Computed values

r2SCAN gives Sn₂Mn₂Li₃ [P4mm] a ρ of 4.44 g/cm3, a cohesive energy per atom of 2.77 eV atom⁻¹ and a density of states at the Fermi level of 0.19 per eV per atom.
GW (G0W0 from HSE06) gives LaSO₄I [P1̄] (start: HSE06) a computed bandgap energy of 5.3 eV.